Calculated properties

Crystal; Symmetry; System; Functional; Remark; Result
Rh3CuAl4; Pmmm; neutral Cu vacancy (VCu), 32-atom supercell; HSE06; -; average DOS within approximately ±0.4 eV of the Fermi level 0.292 states/eV per atom
TiMo3; Fm-3m; Ta substituting for Ti (TaTi), 1 in every 8 substituted; AM05; -; average DOS within approximately ±0.4 eV of the Fermi level 0.782 states/eV per atom
D024 TiPd3; P63/mmc; Na substituting for Ti (site 2 of 2), 1 in 12; r2SCAN; doubtful: the average over energy may be far from the value at the Fermi level itself, and can even change the other way; average DOS within approximately ±0.4 eV of the Fermi level 0.301 states/eV per atom
PdNi4In; F-43m; Pb substituting for In (PbIn), 1 in every 4 substituted; HSE06; -; average DOS within approximately ±0.4 eV of the Fermi level 0.615 states/eV per atom
LaIr4Se8; R-3m; -; MS-PBEl; -; average DOS within approximately ±0.4 eV of the Fermi level 0.458 states/eV per atom
MnCu5Ge2; Amm2; -; PBEsol; not the ground state; "average DOS within approximately ±0.4 eV of the Fermi level 0.442 states/eV per atom; spin polarization around the Fermi energy -16.70 %; maximum site-projected spin moment 3.029 μ_B; E_mix (ref. Mn3Ge and Cu3Ge, both P63/mmc) 49.85 meV per atom"
Nb11W5; Pm-3m; neutral Nb vacancy (VNb) (next to 3 Nb and 5 W), 32-atom supercell; r2SCAN+SOC; -; average DOS within approximately ±0.4 eV of the Fermi level 0.936 states/eV per atom
CoPdGe4; R-3m; Ru substituting for Co (RuCo), 1 in every 4 substituted; PBEsol; -; average DOS within approximately ±0.4 eV of the Fermi level 0.388 states/eV per atom
FeCoPd2P2; P-4m2; Cl substituting for P (ClP), 1 in every 8 substituted; HSE12s; -; average DOS within approximately ±0.4 eV of the Fermi level 0.279 states/eV per atom
Ti4Cu2O; Fd-3m; Mn substituting for Cu, 1 in 8; optPBE-vdW; -; "average DOS within approximately ±0.4 eV of the Fermi level 0.912 states/eV per atom; spin polarization around the Fermi energy -2.85 %; total magnetic moment per cell 1.789 μ_B; maximum site-projected spin moment 0.178 μ_B"
Zr2Ti6Si7Ge; Cm; -; HISS; -; average DOS within approximately ±0.4 eV of the Fermi level 0.249 states/eV per atom
BaNbAs; P4/nmm; neutral As on the Nb site (AsNb), 24-atom supercell; MS-PBEl; -; average DOS within approximately ±0.4 eV of the Fermi level 0.499 states/eV per atom
Nb4CoRu3Al2; C2; -; HLE17; -; average DOS within approximately ±0.4 eV of the Fermi level 0.941 states/eV per atom
TaAu5; P4/mmm; neutral Au vacancy (VAu) (site 3 of 3), 24-atom supercell; r2SCAN; -; average DOS within approximately ±0.4 eV of the Fermi level 0.462 states/eV per atom
delta-molybdenum mononitride; P63mc; Cr substituting for Mo (CrMo) (site 1 of 2), 1 in every 16 substituted; PBEsol; -; average DOS within approximately ±0.4 eV of the Fermi level 0.426 states/eV per atom
Y3Pd12In; P4/mmm; neutral Pd on the Y site (PdY) (site 1 of 2), 32-atom supercell; PBEsol; -; average DOS within approximately ±0.4 eV of the Fermi level 0.733 states/eV per atom
CrPd9Ag2; P4/mmm; Ti substituting for Cr (TiCr), 1 in every 4 substituted; r2SCAN; not the ground state; "average DOS within approximately ±0.4 eV of the Fermi level 0.975 states/eV per atom; spin polarization around the Fermi energy 4.25 %; maximum site-projected spin moment 3.385 μ_B"
Pt2SnSb3; Pm; Pb substituting for Sb (PbSb) (site 3 of 3), doped with 16.7% lead; optB88-vdW; -; average DOS within approximately ±0.4 eV of the Fermi level 0.317 states/eV per atom
Zr6NbMoC8; C2/m; S substituting for C (SC) (site 2 of 4), 1 in every 24 substituted; r2SCAN+SOC; doubtful: the cell's symmetry or starting geometry may have kept it from a lower structure; average DOS within approximately ±0.4 eV of the Fermi level 0.236 states/eV per atom
Ti3Cu; Pm-3m; -; r2SCAN; -; average DOS within approximately ±0.4 eV of the Fermi level 1.392 states/eV per atom
Ba2Au2Al6Si3; I4mm; Hg substituting for Al (HgAl) (next to 1 Al and 4 Au), 1 in every 12 substituted; PBEsol; -; average DOS within approximately ±0.4 eV of the Fermi level 0.339 states/eV per atom
Sn4Cd5PbSe2Te8; Amm2; -; r2SCAN; -; average DOS within approximately ±0.4 eV of the Fermi level 0.165 states/eV per atom
Cr3Si-type Mo3Pt; -; Ga substituting for Mo (GaMo), 1 in every 24 substituted; HISS; -; average DOS within approximately ±0.4 eV of the Fermi level 0.665 states/eV per atom
BaCaAu10; Pmmm; neutral interstitial Au (Au_i), 24-atom supercell; r2SCAN; -; average DOS within approximately ±0.4 eV of the Fermi level 0.324 states/eV per atom